Calculated properties

Formula	Case	Functional	Remark	Result
in-plane Si diffusion at the Cu(111)/TiN(111) coincidence interface (N-terminated TiN)	4:3 heterointerface supercell, azimuthal angle 30°, misfit strain of -2.4% and -2.4% accommodated in TiN	RPBE	the same calculation in r2SCAN missed its lab check; an idealized interface	diffusion activation energy along [-101], including any defect formation 0.80 eV; diffusion activation energy along [1-21], including any defect formation 0.80 eV; activation energy difference relative to bulk diffusion, along the easiest direction -0.76 eV; activation energy in the easiest direction minus the bulk value, plus the segregation energy -1.07 eV
diffusion of Ta in the plane of the coincidence interface of Rh(111) with Si-terminated 3C-SiC(111)	4:3 heterointerface supercell, azimuthal angle 30°, misfit strain of 0.7% and 0.7% accommodated in SiC	PBEsol	the same calculation in r2SCAN missed its lab check; an idealized interface	diffusion activation energy along [-101], including any defect formation 3.62 eV; diffusion activation energy along [1-21], including any defect formation 3.62 eV; activation energy difference relative to bulk diffusion, along the easiest direction -0.44 eV; activation energy in the easiest direction minus the bulk value, plus the segregation energy -0.56 eV
In diffusion in the Ir bulk	-	r²SCAN	this method missed its lab check	Ea (diffusion, incl. any defect formation) 3.94 eV
B diffusion along the Σ17 (530)[001] symmetric tilt grain boundary in bcc Mo	-	PBEsol	the same calculation in r2SCAN missed its lab check	diffusion activation energy along [001], including any defect formation 2.50 eV; diffusion activation energy along [3-50], including any defect formation 2.62 eV; activation energy difference relative to bulk diffusion, along the easiest direction 1.26 eV; activation energy in the easiest direction minus the bulk value, plus the segregation energy -1.93 eV
bismuth diffusion along the CSL heterointerface of Rh(111) and Al-terminated α-phase Al2O3(0001)	3:1 heterointerface supercell, azimuthal angle 30°, misfit strain of -2.2% and -2.2% accommodated in Al2O3	RPBE	the same calculation in r2SCAN missed its lab check; an idealized interface; the cell's two interfaces act on each other across the thin layer	diffusion activation energy along [-101], including any defect formation 2.11 eV; diffusion activation energy along [1-21], including any defect formation 2.11 eV; activation energy difference relative to bulk diffusion, along the easiest direction -0.83 eV; activation energy in the easiest direction minus the bulk value, plus the segregation energy -2.18 eV
Ga diffusion in the Cu bulk	-	PBEsol	the same calculation in r2SCAN missed its lab check	Ea (diffusion, incl. any defect formation) 1.97 eV
in-plane Si diffusion at the Ir(111)/TiN(111) coincidence interface (Ti-terminated TiN)	16:13 heterointerface supercell, azimuthal angle 13.9°, misfit strain of 0.8% and 0.8% accommodated in TiN	r²SCAN	this method missed its lab check; an idealized interface; metastable, as the host can rebuild around the defect	diffusion activation energy along [-101], including any defect formation 3.01 eV; diffusion activation energy along [1-21], including any defect formation 3.01 eV; activation energy difference relative to bulk diffusion, along the easiest direction -0.20 eV; activation energy in the easiest direction minus the bulk value, plus the segregation energy -0.28 eV
Li diffusion along the Σ11 (113)[1-10] symmetric tilt grain boundary in fcc Rh	-	PBEsol	the same calculation in r2SCAN missed its lab check	diffusion activation energy along [1-10], including any defect formation 2.64 eV; diffusion activation energy along [33-2], including any defect formation 3.37 eV; activation energy difference relative to bulk diffusion, along the easiest direction -1.14 eV; activation energy in the easiest direction minus the bulk value, plus the segregation energy -1.30 eV